Simulation summary

## Ba2Ca4SeS5 (C2/m)
DFT (r2SCAN) results
ε(0): 16.6